DFT results

LiSr4B3N6 (Im-3m) by r2SCAN -> density 3.81 g/cm³, energy above competing phases -39 meV/atom, cohesive energy 5.28 eV/atom; vs experimental value: density 3.797 g/cm³ (cubic, X-ray density)
AlIn₂Pt₅ (Pbam, No. 55) by r2SCAN -> density 15.80 g/cm³, cohesive energy 5.25 eV/atom, states at Fermi level 0.33 per eV per atom
Ni5CoS8 (F-43m) by r2SCAN -> density 4.77 g/cm³, energy above competing phases 18 meV/atom, cohesive energy 4.17 eV/atom, states at Fermi level 0.34 per eV per atom
Ge₆Y₅ (Cmmm, No. 65) by r2SCAN -> density 5.95 g/cm³, energy above competing phases 45 meV/atom, cohesive energy 4.85 eV/atom, states at Fermi level 0.38 per eV per atom